Calculated properties

Q: What does HSE06 hybrid DFT give for Zn2AsI (space group I-42d)?
A: The theoretical energy gap is 2.14 eV.

Task: estimate the r2SCAN meta-GGA result for Ir2DySi2 (space group P4/nmm).
Answer: intrinsic resistivity at 300 K 41.6 uOhm cm

Task: estimate the an optimally tuned hybrid (PBE-based) result for La2O2Te (space group P-3m1).
Answer: short-range HFX fraction α_SR (tuned) 33.8 % and spread of the Wannier function used for tuning 3.20 Å²

Task: estimate the r²SCAN+rVV10 result for the (201) surface plane of Y2CaGe4O12 (space group P4/nbm) (remark: may be polar).
Answer: γ_surf 1.49 J/m^2